{"compound": "wurtzite GaN", "space_group": "P63mc, hexagonal", "system": "hafnium-on-gallium substitution (Hf_Ga), 1/18 substitution", "method": "r²SCAN", "reflectance at 589 nm [%]": 11.34, "refractive index at 589 nm": 2.014, "extinction coefficient at 589 nm": 0.046, "refractive index at 193 nm": 2.792}
{"compound": "Sr4SnS5", "space_group": "I4/m", "method": "LDA", "remark": "doubtful", "reflectance at 589 nm [%]": 14.36, "refractive index at 589 nm": 2.220, "extinction coefficient at 589 nm": 0.023}
{"compound": "Hf2Ti2P5", "space_group": "C2/m", "method": "rVV10", "reflectance at 589 nm [%]": 46.99, "refractive index at 589 nm": 3.241, "extinction coefficient at 589 nm": 2.544, "refractive index at 193 nm": 1.503, "extinction coefficient at 193 nm": 2.171}
{"compound": "ordered Ag2Te0.5SeS1.5", "space_group": "C2/m, monoclinic", "method": "BEEF-vdW", "reflectance at 589 nm [%]": 46.84, "refractive index at 589 nm": 2.963, "extinction coefficient at 589 nm": 2.567, "refractive index at 193 nm": 1.178, "extinction coefficient at 193 nm": 1.509}
{"compound": "In2B2As3Sb", "space_group": "P1", "method": "PBEsol", "reflectance at 589 nm [%]": 42.42, "refractive index at 589 nm": 4.257, "extinction coefficient at 589 nm": 1.392, "refractive index at 193 nm": 1.141, "extinction coefficient at 193 nm": 2.517}
{"compound": "galena (PbS)", "space_group": "Fm-3m, cubic", "method": "MS1", "reflectance at 589 nm [%]": 47.15, "refractive index at 589 nm": 5.228, "extinction coefficient at 589 nm": 0.882, "refractive index at 193 nm": 0.981, "extinction coefficient at 193 nm": 1.586, "experiment": "refractive index 4.1"}
{"compound": "benitoite-type BaSi4O9", "system": "bismuth-on-silicon substitution (Bi_Si) (6-fold site), 1/8 substitution", "method": "mBJ", "reflectance at 589 nm [%]": 7.132, "refractive index at 589 nm": 1.729, "extinction coefficient at 589 nm": 0.007, "refractive index at 193 nm": 1.802, "extinction coefficient at 193 nm": 0.337}
{"compound": "SnZn2Se3S", "space_group": "Cm, monoclinic", "method": "SOGGA11", "reflectance at 589 nm [%]": 22.54, "refractive index at 589 nm": 2.772, "extinction coefficient at 589 nm": 0.294, "refractive index at 193 nm": 2.143, "extinction coefficient at 193 nm": 1.536}
{"compound": "In2ZnPdIr2Ti2Hf", "space_group": "Amm2, orthorhombic", "method": "LDA", "reflectance at 589 nm [%]": 55.20, "refractive index at 589 nm": 3.574, "extinction coefficient at 589 nm": 3.316, "refractive index at 193 nm": 1.357, "extinction coefficient at 193 nm": 2.137}
{"compound": "SrO2", "space_group": "Pnma, orthorhombic", "method": "MGGAC", "reflectance at 589 nm [%]": 6.244, "refractive index at 589 nm": 1.666, "extinction coefficient at 589 nm": 0.000, "refractive index at 193 nm": 1.848, "extinction coefficient at 193 nm": 0.130}
{"compound": "Ir2CoAlY2", "space_group": "C2/m, monoclinic", "method": "PBEsol", "reflectance at 589 nm [%]": 59.23, "refractive index at 589 nm": 3.147, "extinction coefficient at 589 nm": 3.699, "refractive index at 193 nm": 1.390, "extinction coefficient at 193 nm": 1.765}
{"compound": "PtCo2W", "space_group": "Cmcm, orthorhombic", "method": "PBEsol", "reflectance at 589 nm [%]": 64.19, "refractive index at 589 nm": 5.167, "extinction coefficient at 589 nm": 4.437, "refractive index at 193 nm": 1.293, "extinction coefficient at 193 nm": 2.353}